Computed values

Formula  Symmetry  Case  Method  E_strained − E_unstrained [meV per atom]  Longitudinal stress in uniaxial tension (+) or compression (−) [GPa]
Cs2Ag4Cl4IBr  Pm, monoclinic  -1.6% uniaxial strain along [001]  PBEsol  0.121  -0.079